Ta (Im-3m), Hf on Ta's site at the 1/2⟨111⟩ edge dislocation, Burgers vector 1/2⟨111⟩, line along ⟨112⟩, glide plane (110), one defect per 8.0 Å of line / DFT (PBEsol) / bulk value of the shortest Hf bond length: 2.89 angstrom / Lowdin charge of Hf, bulk: -0.05 e
single Cl-for-O substitution in an amorphous oxide with cation composition In:Ga:Zn = 1:2:1, mean over sites, Fermi level at the conduction band minimum, against ½Cl2 and ½O2 / HSE06 hybrid DFT (remark: a learned potential made the glass; not checked against measurements) / energy required to form the defect in charge state +1: 1.68 eV
amorphous SiO₂ with 4.1 OH/nm², NH3 adsorbed on a full inhibitor layer of bis(dimethylamino)dimethylsilane (bound by SiMe2(NMe2)2 + H* → SiC4H12N* + C2H7N; 2.1 per nm²), 1.45 nm² cell / transition-state theory on r²SCAN+rVV10 (remark: this method missed its lab check on layers' densities and losses; one patch of a glass that a learned potential made; the slab has a lower form) / Arrhenius parameter Ea of molecular desorption at 250 °C: 0.30 eV / log10 of the prefactor of molecular desorption in s⁻¹ at 250 °C: 15.5 / log10 of the first-order rate constant for molecular desorption in s⁻¹ at 150 °C: 11.9 / log10 of the first-order rate constant for molecular desorption in s⁻¹ at 250 °C: 12.6 / log10 of the first-order rate constant for molecular desorption in s⁻¹ at 350 °C: 13.0
gas-phase ion-pair formation e⁻ + Rh(Me-amd) → Rh⁺ + Me-amd⁻ + e⁻, Me-amd: N,N'-dimethylacetamidinato / B2GP-PLYP-D3(BJ)//ωB97X-D3(BJ) (remark: not checked against measurements; a ground state's spin is unsure; spin-contaminated; an atom's spin-orbit lowering may be too small) / thermochemical threshold Eth(0 K): 8.60 eV
AlN(10-10), with one NH2 on each top Al and one H on each top N, band of the symmetric N-H stretch of weakly hydrogen-bonded NH2 bonded to Al (3 modes per cell) at the reacting site after the step N-H* + HfCl4 → N-HfCl3* + HCl, 0.9 nm² cell / r²SCAN+rVV10 (remark: noisy force constants; the product may have lower forms) / position of the band's lowest-lying mode in the harmonic approximation: 3468 cm-1 / position of the band's highest-lying mode in the harmonic approximation: 3480 cm-1
B19 MoIr / r2SCAN meta-GGA (remark: not checked against measurements) / ħ²ω_p² (Drude, E ∥ a): 50.6 eV² / bb component of the squared intraband plasma frequency, (ħω_p,bb)²: 52.6 eV² / square of the intraband plasma energy along the c axis: 43.2 eV²
freestanding (001)-oriented tetragonal HfO₂ (P42/nmc) thin film with a thickness of 6 cation layers, indexed on a 3.6 × 3.6 × 5.2 Å cell, with 1 × (O replaced by NH) on each face per 25 Å² cell / r²SCAN on r²SCAN+rVV10 geometries (remark: not checked against measurements; it may have no barrier to the lower form; sensitive to the arrangement of H; only metastable) / magnitude of the vacuum potential step across the slab: 0.00 eV
BN (boron nitride) (F4̄3m), Asᵢ / DD-RSH-CAM (remark: a lower state may be missing; a charge may not be stable; the guest may have taken a host atom's site; this method missed its lab check) / highest stable charge state: 4 e
Cu (copper) (Fm3̄m), Cl–Cl solute pair (both atoms on Cu lattice sites), 108-site supercell, 4.85 Å apart, on lattice sites 4.37 Å apart, sharing 2 host neighbours / r2SCAN meta-GGA / change in relaxation volume upon pair formation: 0.2 Å^3 / greatest distance moved by a host atom: 0.11 angstrom / net Bader charge of chlorine: -0.60 e / minimum Cl-Cu distance: 2.44 angstrom / Cl off-site displacement: 0.27 angstrom
aqueous cleavage of the Si-Si bond of Si(SiH3)(CH3)(OH)-SiH3 (a cluster model of silicon with carbon) by HF2⁻, 3 further explicit waters, etchant at 1 mol/L, associative path / ωB97M-V/C-PCM//B3LYP-D4 (remark: this method missed its lab check) / G(reactant complex) − G(separated reactants) at 25 °C: 21.2 kJ/mol / ΔG_TS1 relative to the sum of the isolated reactants (Si–F bond making, T = 25 °C): 57.2 kJ/mol / Gibbs energy change from the separated reactants to the first intermediate (adduct) at 25 °C: 43.2 kJ/mol / ΔG(TS2, Si–Si cleavage) vs. separated reactants at 25 °C: 65.2 kJ/mol / ΔG(separated reactants → Int2) at 25 °C, with the bond cleaved and a new substituent on the central atom: 46.0 kJ/mol / ΔG(TS3, 3 H transfers) vs. separated reactants at 25 °C: 50.2 kJ/mol
the reaction Ru(cod)(CO)3* + O* → Ru(cyclo[CCH2CH2CHCHCH2CH2CH])(CO)3* + OH* on Ru(0001), cod: 1,5-cyclooctadiene / optB88-vdW//rev-vdW-DF2 (remark: the same calculation in rev-vdW-DF2 missed its lab check; a ligand is bound by another atom than usual; only an estimate, as no saddle converged) / reaction barrier referenced to the separately adsorbed reactants: 2.03 eV
non-polar Pbcn phase of HfO₂ with 3.12% of the cations replaced by Sr and 1.56% of the O sites vacant for charge compensation, clamped to the polar phase's (001) plane at -1% biaxial strain, in its own lowest orientation, one quasi-random Hf31SrO63 cell / HSE06 on r²SCAN+rVV10 geometries (remark: not checked against measurements) / computed energy gap (counting any defect levels): 5.38 eV
H-covered AlN(0001)-2×2 with N adatoms, neutral P atom on N's site, 1.00 nm² cell / r²SCAN+rVV10 (remark: charges from the smooth valence density) / Bader charge of the P atom (in an adatom's place): -0.99 e / Bader charge of the P atom (in the second atomic layer): -2.19 e / Bader charge of the P atom (in the fourth atomic layer): -2.26 e / Bader charge of the P atom (in the sixth atomic layer): -2.27 e
Ge-O bond breaking by F⁻(aq) in GeO₂ modeled as a GeCl(OH)₂-OGeH₃ cluster, 3 further explicit waters, etchant at 1 mol/L, associative path / r²SCAN-D4/SMD//B3LYP-D4 (remark: this method missed its lab check) / G(reactant complex) − G(separated reactants) at 25 °C: 6.9 kJ/mol / ΔG_TS1 relative to the sum of the isolated reactants (Ge–F bond making, T = 25 °C): 17.9 kJ/mol / Gibbs energy change from the separated reactants to the first intermediate (adduct) at 25 °C: -14.5 kJ/mol / ΔG_TS2 relative to the free reactants (Ge-O bond forming, T = 25 °C): 21.2 kJ/mol / second-intermediate free energy referenced to the free reactants (adduct, 25 °C): 10.4 kJ/mol / ΔG(TS3, 2 H transfers) vs. separated reactants at 25 °C: 33.0 kJ/mol
SiHOC(CH₃)(CHC(CH₃)(O))* → SiOC(CH₃)(CHC(CH₃)(O))* + H* on the Si-terminated (011) surface of MnP-type RhSi (b < a < c) / harmonic transition-state theory on rev-vdW-DF2 (remark: this method missed its lab check on barriers) / log10 of the forward rate coefficient in s⁻¹ at 200 °C: 5.5 / log10 of the forward rate coefficient in s⁻¹ at 300 °C: 6.9 / log10 of the forward rate coefficient in s⁻¹ at 400 °C: 7.9 / log10 of the reverse rate coefficient in s⁻¹ per surface site at 300 °C, for unit coverages of the reacting species: 11.4
pair of neutral Fe and Ta atoms in vacuum, lowest electronic state found, spin-unrestricted / scalar-relativistic MP2 (remark: unlike r2SCAN's) / net number of unpaired spins at a separation of 0.4 Å: 3